{"formula": "STi₂", "sg": "#194", "xc": "optB88-vdW", "density of states within about 0.2 eV of the Fermi level [states/eV per atom]": 0.723}
{"formula": "AlCuNiZn", "sg": "#99", "case": "on the lattice of PdCuZnAl", "xc": "HISS+SOC", "density of states within about 0.2 eV of the Fermi level [states/eV per atom]": 0.250, "mean Fermi velocity [10⁵ m/s]": 11.39}